We ran DFT (PBEsol) on a H_i[0] center in NaPt3B in No. 191 (30 atoms/cell) and found that its density of states within about 0.4 eV of the Fermi level is 0.277 states/eV per atom.
When B3C6PN2 in No. 1 is calculated with WC (remark: doubtful: it includes the strain energy of another functional's geometry), the energy of formation is 0.0 eV per atom.
When a Li_i[0] center in NaOH in No. 57 (24-atom supercell, referenced to the pure elements) is calculated with DFT (r2SCAN) (remark: doubtful: the cell isn't fully relaxed), the defect formation energy is 1.7 eV.
We ran RPBE on the (100) face of Al3P2As in No. 31 (9.9 Å thick film) and found that its ionization potential is 5.5 eV.
When a Co_Si[0] center (8-fold site) in Co3SeSi2S in No. 160 (28-atom supercell, referenced to the pure elements) is calculated with DFT (PBEsol), the defect formation energy is 1.3 eV.
When a Li_Cu center in theta-Al2Cu in No. 140 (site fraction 1/8) is calculated with DFT (r2SCAN), the lattice constant a is 6.008 Å, the lattice constant c is 4.805 Å, the mean distance from the doped site to its 10 nearest neighbours is 2.545 Å and the change in volume per atom is 0.498 %.
When a sheet of Ga2TeSe in R3m (2 layers) is calculated with PBE+D3(BJ) (remark: doubtful), the ionization potential is 4.8 eV.
We ran r2SCAN+rVV10 on the (11-20) face of PdSe in No. 194 (7.6 Å thick film) and found that its density of states within about 0.4 eV of the Fermi level is 0.550 states/eV per atom.
When a C_N center (site 2 of 4) in GeSi2N4 in No. 11 (x_C = 6.25%) is calculated with optB86b-vdW, the calculated widest gap near the Fermi level is 2.257 eV and the calculated gap between filled and empty levels is 0.339 eV.
We ran DFT (PBE) on a neutral Si vacancy (next to 3 C) in Si2CGe in P3m1 (32-atom cell) and found that its mean outward shift of the defect site's first shell of neighbours is 0.066 Å and its largest shift of a host atom is 1.957 Å.
When the (11-20) surface of B2NP in R3m (5.8 Å film) is calculated with DFT-LDA, the ionization potential is 5.5 eV.
When ordered Sn0.375Si0.375Ge0.25 in No. 8 is calculated with DFT (PBE), the volume is 27 Å³ per atom.
We ran DFT (PBEsol) on HfWTe8 in No. 89 and found that its lattice constant a is 6.461 Å, its lattice constant c is 6.852 Å, its density is 8.030 g/cm³, its mean distance to the nearest neighbour is 2.832 Å and its shortest distance between two atoms is 2.821 Å.
We ran PBE+D3(BJ) on a Sn_Al center (site 2 of 4) in Al4Te2SeS in No. 156 (site fraction 1/16) and found that its substitution energy is 1.3 eV.
When LaY3N4 in Pm-3m is calculated with DFT (PBEsol) (remark: doubtful: it includes the strain energy of another functional's geometry), the energy of mixing from LaN and YN in the Fm-3m structure is 71.35 meV/atom.
We ran DFT (PBEsol) on ordered In0.625Sc0.375N in No. 35 and found that its lattice constant a is 6.996 Å, its lattice constant b is 7.000 Å and its lattice constant c is 9.803 Å.